Calculations on the (101̄0) rhombohedral SnAu₂Sb surface (space group R3̄m, no. 166) (11.7 Å thin film) with DFT (r2SCAN) (remark: doubtful) yield a N(E) within ~0.2 eV of E_F of 0.370 states/eV per atom.
With r2SCAN+rVV10, we obtain for the (001) orthorhombic AlFe surface (space group Imma, no. 74) (12.2 Å thin film) a N(E) within ~0.2 eV of E_F of 0.507 states/eV per atom, an electron spin polarization in an energy window around E_F of -32.58 % and a maximum local spin moment of 2.755 μ_B.
Calculations on the (100) monoclinic Ni₂Co₃Fe₂ surface (space group C2/m, no. 12) (11.5 Å thin film) with TM yield a N(E) within ~0.2 eV of E_F of 0.845 states/eV per atom, an electron spin polarization in an energy window around E_F of -61.02 % and a maximum local spin moment of 3.037 μ_B.
With hybrid DFT (HSE06), we obtain for the (100) monoclinic In₇Au₂Sr₃ surface (space group C2/m, no. 12) (5.0 Å thin film) a N(E) within ~0.2 eV of E_F of 0.557 states/eV per atom.
With SCAN+rVV10, we obtain for the (001) surface of Ca2Ag3In2 (space group C2/m) (19.6 Å film) a N(E) within ~0.2 eV of E_F of 0.512 states/eV per atom.
Calculations on the (010) monoclinic SnPd₂BaSb surface (space group P2₁/m, no. 11) (7.0 Å thin film) with r2SCAN+SOC yield a N(E) within ~0.2 eV of E_F of 0.590 states/eV per atom.
With DFT-PBEsol, we obtain for a thin film exposing the (112̄0) face of ZnNiIrSr (approx. thickness 8 Å, Pt instead of the outermost Ir) a N(E) within ~0.2 eV of E_F of 0.696 states/eV per atom.
With DFT (LDA), we obtain for hexagonal Al₃Co (space group P6₃/mmc, no. 194) a N(E) within ~0.2 eV of E_F of 0.201 states/eV per atom.
With hybrid DFT (HSE06), we obtain for the (11-20) surface of LaIrZn (space group P-6m2) (4.3 Å film) (remark: doubtful) a N(E) within ~0.2 eV of E_F of 0.280 states/eV per atom.
Calculations on the (11-20) surface of Au2In2SnBi (space group R3m) (9.3 Å film) with vdW-DF3-opt2 yield a N(E) within ~0.2 eV of E_F of 0.528 states/eV per atom.
Calculations on tetragonal Ni₂PdTi₂ (space group P4/mbm, no. 127) with DFT (r2SCAN) yield a N(E) within ~0.2 eV of E_F of 0.528 states/eV per atom.
Calculations on tetragonal Zn₃Ni₂Nb (space group P4/mmm, no. 123) with DFT (LDA) yield a N(E) within ~0.2 eV of E_F of 0.518 states/eV per atom.
Calculations on tetragonal RuWTa₄ (space group P4/mmm, no. 123) with r2SCAN+SOC yield a N(E) within ~0.2 eV of E_F of 0.476 states/eV per atom.
Calculations on tetragonal GaInIr₂ (space group P4/mmm, no. 123) with hybrid DFT (HSE06) yield a N(E) within ~0.2 eV of E_F of 0.254 states/eV per atom and a mean magnitude of the group velocity on the Fermi surface of 9.346 10⁵ m/s.
Calculations on the (001) orthorhombic In₂IrBa surface (space group Cmcm, no. 63) (4.0 Å thin film) with BEEF-vdW yield a N(E) within ~0.2 eV of E_F of 1.037 states/eV per atom.
With DFT-PBEsol, we obtain for the (110) tetragonal Rh₂SrSiGe surface (space group P4/nmm, no. 129) (8.5 Å thin film) a N(E) within ~0.2 eV of E_F of 0.502 states/eV per atom.
With DFT-PBEsol, we obtain for the (010) surface of HfRhAl (space group Pnma) (8.5 Å film) a N(E) within ~0.2 eV of E_F of 0.599 states/eV per atom.
With hybrid DFT (HSE06), we obtain for tetragonal AlPd₂ (space group I4/mmm, no. 139) a N(E) within ~0.2 eV of E_F of 0.252 states/eV per atom and a mean magnitude of the group velocity on the Fermi surface of 9.483 10⁵ m/s.
Calculations on the (001) orthorhombic Ga₂PtCa surface (space group Cmcm, no. 63) (10.4 Å thin film) with DFT (r2SCAN) yield a N(E) within ~0.2 eV of E_F of 0.429 states/eV per atom.
With DFT (r2SCAN), we obtain for the (110) tetragonal CuAg₉ surface (space group P4/m, no. 83) (18.0 Å thin film) (remark: doubtful) a N(E) within ~0.2 eV of E_F of 0.267 states/eV per atom.
Calculations on the (010) monoclinic Ga₂RuMg surface (space group P2₁/c, no. 14) (7.4 Å thin film) with BEEF-vdW yield a N(E) within ~0.2 eV of E_F of 0.499 states/eV per atom.
With DFT-PBEsol, we obtain for the (010) orthorhombic Ga₂Ag₅Ba surface (space group Immm, no. 71) (3.8 Å thin film) a N(E) within ~0.2 eV of E_F of 0.417 states/eV per atom.
Calculations on the (0001) hexagonal Cu₃YMg₃ surface (space group P6₃/m, no. 176) (8.7 Å thin film) with DFT-PBEsol yield a N(E) within ~0.2 eV of E_F of 0.599 states/eV per atom.
With WC, we obtain for a thin film exposing the (0001) face of Sn₄AuPt₂ (approximately 9 Å thick, indexed in the ordered unit cell, with Si on the outermost Sn sites) (remark: doubtful) a N(E) within ~0.2 eV of E_F of 0.538 states/eV per atom.
With DFT (r2SCAN), we obtain for the (001) monoclinic AlCuTi₂ surface (space group P2₁/m, no. 11) (15.0 Å thin film) a N(E) within ~0.2 eV of E_F of 1.181 states/eV per atom.
With hybrid DFT (HSE06), we obtain for the (001) surface of SrNi4P2 (space group P42/mnm) (8.7 Å film) a N(E) within ~0.2 eV of E_F of 0.497 states/eV per atom.
Calculations on a sheet of HfZrTaS6 (space group Cm) (2 layers) with DFT (LDA) yield a N(E) within ~0.2 eV of E_F of 0.338 states/eV per atom.
Calculations on tetragonal GaCu₂La₂ (space group P4/mbm, no. 127) with WC yield a N(E) within ~0.2 eV of E_F of 0.736 states/eV per atom.
Calculations on V3Ru4Ni (space group I4/mmm) with r2SCAN+rVV10 yield a N(E) within ~0.2 eV of E_F of 0.965 states/eV per atom.
Calculations on a thin film exposing the (100) face of Ni₂PtTi₂ (approximately 10 Å thick, indexed in the ordered unit cell, with Fe on the outermost Ni sites) with DFT-PBEsol yield a N(E) within ~0.2 eV of E_F of 0.968 states/eV per atom, an electron spin polarization in an energy window around E_F of -25.87 % and a maximum local spin moment of 2.463 μ_B.
Calculations on the (100) tetragonal Ni₃Sb surface (space group I4/mmm, no. 139) (7.3 Å thin film) with HISS yield a N(E) within ~0.2 eV of E_F of 0.589 states/eV per atom.
With DFT (r2SCAN), we obtain for the (100) tetragonal AgAuBaGe₂ surface (space group I4̄m2, no. 119) (4.6 Å thin film) a N(E) within ~0.2 eV of E_F of 0.620 states/eV per atom.